Computed values

crystal & symmetry & system & method & remark & result \\
\hline
SnSi$_2$Ge$_3$ & No. 115 & neutral silicon-site vacancy (site 1 of 2), pure-element reservoirs, 24-atom supercell & DFT-r2SCAN & - & defect formation energy 2.87 eV \\
Ti$_8$Ga$_4$CN$_3$ & No. 164 & - & MACE-MPA-0 (machine-learned potential) & - & bulk modulus 147 GPa \\
yttrium neptunium antimonide (YNpSb$_2$) & No. 123 & neptunium-site niobium, site fraction 1/8 & DFT-PBEsol & - & substitution energy 0.50 eV \\
Cd$_7$HgSe$_7$Te & No. 8 & neutral selenium-site vacancy (site 5 of 7), 32-atom supercell & DFT-r2SCAN & - & mean outward shift of the defect site's first shell of neighbours -0.240 Å; largest shift of a host atom 0.860 Å \\
Sr-Ir-Zn compound SrIr$_5$Zn$_7$ & No. 5 & zinc-site indium (next to 5 Ir, 1 Sr and 4 Zn), site fraction 1/14 & DFT-r2SCAN & - & density of states within about 0.4 eV of the Fermi level 0.519 states/eV per atom \\
La-Ir-Al compound LaIrAl & No. 189 & - & PET-OMat-S (machine-learned potential) & - & elastic constant C44 48.30 GPa; Poisson's ratio (Hill average) 0.353; longitudinal speed of sound in a polycrystal 3.954 km/s; transverse speed of sound in a polycrystal 1.887 km/s; elastic Debye temperature 228.6 K \\
In$_3$SbS$_6$ & No. 11 & - & DFT-HSE06 & doubtful: it includes the strain energy of another functional's geometry & energy of formation -0.55 eV/atom \\
Na$_3$Mn$_2$SbO$_6$ & No. 12 & manganese-site lead, site fraction 1/6 & r2SCAN+rVV10 & - & substitution energy 3.10 eV \\